DFT results

[r2SCAN+rVV10] single SnSe sheet adopting the SnS crystal structure, ε_armchair = +2%, zigzag axis fixed, relaxed from a polar configuration (remark: not checked against measurements): length of the shortest Sn–Se bond at the 5-coordinated Sn site = 2.70 Å, largest Sn–Se interatomic distance for Sn with 5 neighbours = 3.43 Å